First-principles data

1. amorphous InGaZnO₄ with a low mass density of 4.75 g cm⁻³, O vacancy holding one H (charge 0; as H on metal; the missing O was bonded to 3 In; nearest metals In at 2.2 Å, In at 2.3 Å, In at 2.4 Å, Zn at 3.2 Å and In at 3.7 Å): HSE06 on r2SCAN geometries (remark: not checked against measurements; a learned potential made the glass; it may ionize in a larger cell; this form is never the stable one in HSE06) standard deviation of the full EPR spectrum due to In, Ga and H hyperfine splittings 60.0 mT, rms width of the whole ESR spectrum from In, Ga and H hyperfine coupling with the dominant nucleus omitted 15.8 mT, spin delocalization (participation ratio, fraction of the ~170-atom cell) 0.031
2. amorphous mixed oxide of indium, gallium and zinc in the atomic proportions 1:2:1, O vacancy holding one H (charge 0; as H on metal; the missing O was bonded to 2 In and 1 Ga; nearest metals Ga at 2.0 Å, In at 2.1 Å, In at 2.2 Å, In at 3.2 Å and Zn at 3.3 Å): HSE06 on r2SCAN geometries (remark: not checked against measurements; a learned potential made the glass; it may ionize in a larger cell; this form is never the stable one in HSE06) standard deviation of the full EPR spectrum due to In, Ga and H hyperfine splittings 426.3 mT, rms width of the whole ESR spectrum from In, Ga and H hyperfine coupling with the dominant nucleus omitted 117.4 mT, spin delocalization (participation ratio, fraction of the ~170-atom cell) 0.041